Simulation summary

| Crystal | Case | Theory | Remark | C 1s binding energy (referenced to the vacuum level of the adsorbate-free surface, calibrated to one measured line) [eV] |
|---|---|---|---|---|
| amorphous SiO$_2$ bearing 4.1 OH groups per square nanometer | C atom (in C3H9HfNO; bonded to 2 H, N and C) of the adsorbed product of the step (O)2Hf(NEtMe)2* + H2O → (O)2Hf(NEtMe)(OH)* + HNEtMe (earlier: Hf(NEtMe)4 binds at O-H and loses NEtMe as HNEtMe, then the grafted group loses NEtMe as HNEtMe to another O-H), coverage 0.69 per nm² | HSE06 ΔSCF on r2SCAN+rVV10 geometries | its lab check passed, but had no case like this; one small patch, and a learned potential made the glass; the surface is metastable, as it has a lower form; the product may have lower forms | 290.93 |